Computed values

Task: estimate the r2SCAN+U shifted to the HSE06 gap result for weberite-type Na<sub>2</sub>NiGaF<sub>7</sub>.
Answer: refractive index at 589 nm (along a) 1.44, refractive index at 589 nm (along b) 1.43 and refractive index at 589 nm (along c) 1.43

Task: estimate the r2SCAN shifted to the HSE06 gap result for NaB3O5 [Pna21].
Answer: refractive index at 589 nm (along a) 1.57, refractive index at 589 nm (along b) 1.60 and refractive index at 589 nm (along c) 1.56
As measured, NaB3O5 (phase not stated) has a refractive index of 1.53 (at 589 nm, middle principal value) and a refractive index of 1.518 (at 589 nm, least principal value).

Q: What does r2SCAN shifted to the HSE06 gap with spin–orbit coupling give for orthorhombic KLi<sub>2</sub>Bi [Pmmn]?
A: The refractive index at 589 nm (along a) is 3.42, the refractive index at 589 nm (along b) is 3.25 and the refractive index at 589 nm (along c) is 3.58.

Task: estimate the r2SCAN+rVV10 shifted to the HSE06 gap result for trigonal RbSrAsCl<sub>6</sub> [P312].
Answer: refractive index at 589 nm (across c) 1.88 and refractive index at 589 nm (along c) 1.86

Task: estimate the r2SCAN shifted to the HSE06 gap result for rhombohedral LiBa<sub>3</sub>RuO<sub>6</sub> [R-3c].
Answer: refractive index at 589 nm (across c) 2.24 and refractive index at 589 nm (along c) 2.31

Q: What does r2SCAN shifted to the HSE06 gap give for rhombohedral Ra<sub>2</sub>PbThO<sub>6</sub> [R-3]?
A: The refractive index at 589 nm (across c) is 2.12 and the refractive index at 589 nm (along c) is 2.11.

Q: What does r2SCAN shifted to the HSE06 gap give for hexagonal lithium carbonate [P6<sub>3</sub>/mcm]?
A: The refractive index at 589 nm (across c) is 1.70 and the refractive index at 589 nm (along c) is 1.52.
Experiment gives Li2CO3 (monoclinic, C2/c) a refractive index of 1.43 (at 589 nm, lower of two listed values).

Q: What does r2SCAN shifted to the HSE06 gap give for orthorhombic Hg<sub>2</sub>Zn<sub>2</sub>O<sub>2</sub>(SO<sub>4</sub>)<sub>2</sub>·H<sub>2</sub>O [Pbcm]?
A: The refractive index at 589 nm (along a) is 1.84, the refractive index at 589 nm (along b) is 1.84 and the refractive index at 589 nm (along c) is 1.74.